Calculated properties

monoclinic Ca₂GeN₄Si (C2) by HSE => total magnetic moment per atom 0.00 μB per atom